compound; case; functional; remark; energy cost of dividing into two surface-bound clusters with 3 and 3 atoms [eV]
6-atom Zn cluster on θ-TaN(0001) terminated by one monolayer of NH in the next N positions; lowest-energy geometry found, no chemical reaction with the support; RPBE; "the same calculation in r2SCAN+rVV10 missed its lab check; includes a change of depth between the clusters; an idealized termination"; 0.19